First-principles data

Task: estimate the r²SCAN result for GaRh3O6 (No. 148).
Answer: V/N 10.4 A^3/atom

Task: estimate the r²SCAN result for Sc2ZrTiN4 (No. 166).
Answer: mass density 5.37 g/cm³, formation energy with respect to competing phases 32 meV atom⁻¹, E_coh per atom 6.76 eV atom⁻¹ and total density of states (TDOS) at EF 0.30 per eV per atom

Task: estimate the r²SCAN result for Cd7Ga3Sb3S7 (No. 25).
Answer: magnetic moment per atom 0.00 μB per atom

Q: What does r²SCAN give for Ca4DyO5 (No. 87)?
A: The shear modulus μ is 86 GPa and the Young's modulus is 211 GPa.

Q: What does r²SCAN+rVV10 give for CdSnN2 (cadmium tin nitride) (No. 33)?
A: The V/N is 15.5 A^3/atom.

Q: What does r²SCAN+rVV10 give for CaSbS2F (No. 29)?
A: The bulk modulus B is 32 GPa.

Task: estimate the Boltzmann equation in r²SCAN+rVV10 result for Cs2CdSiSe4 (No. 15) (temperature: 300).
Answer: orientation-averaged phonon thermal conductivity at 300 K from r²SCAN Boltzmann transport calculations 0.33 W/m-K, lowest principal lattice thermal conductivity at 300 K from the phonon Boltzmann equation with r2SCAN force constants 0.26 W/m-K, anisotropy factor κ_lat(max)/κ_lat(min) at T = 300 K from the BTE with the r2SCAN meta-GGA 1.44, mode-averaged phonon linewidth normalized by frequency at 300 K in r2SCAN with van der Waals corrections 4.3 % and wave-like tunneling fraction of the lattice thermal conductivity at 300 K from r2SCAN with van der Waals corrections 38 %

Q: What does r²SCAN give for the (001) facet of CaPt2Be2 (No. 139)?
A: The E_vac − EF is 1.92 eV.

Q: What does r²SCAN give for Ni3PdSi4 (P21/m)?
A: The mass density is 6.48 g/cm³, the formation energy with respect to competing phases is 32 meV atom⁻¹, the E_coh per atom is 5.05 eV atom⁻¹ and the total density of states (TDOS) at EF is 0.27 per eV per atom.

Q: What does HSEsol give for CaCu2O3 (No. 65)?
A: The E_f is -1.50 eV atom⁻¹.

Task: estimate the HSE06 result for Cs2Cd3SnSe6 (No. 15).
Answer: calculated minimum direct band gap 1.96 eV

Q: What does r²SCAN give for KZnGa3P4 (No. 156)?
A: The mass density is 3.77 g/cm³ and the formation energy with respect to competing phases is 40 meV atom⁻¹.

Task: estimate the strained cells' levels (r²SCAN, without spin-orbit coupling) result for La3Cu3BiSb3 (No. 5).
Answer: hole deformation potential 1.3 eV

Task: estimate the r²SCAN result for Ba4O3 (No. 166).
Answer: spectral width of the transparent region above the lowest plasmon frequency 1.81 eV, spectral bandwidth of optical hyperbolicity 0.19 eV, CIE 1976 a,b chroma 20, perceptual lightness L* 36, color coordinate a* 19 and b* (yellowness/blueness) -5

Task: estimate the r²SCAN0 result for Y2ZrO5 (No. 63).
Answer: calculated band-gap energy 6.84 eV

Task: estimate the r²SCAN+rVV10 result for LuCuZn2Te3Se (No. 160).
Answer: shear modulus μ 26 GPa and Young's modulus 69 GPa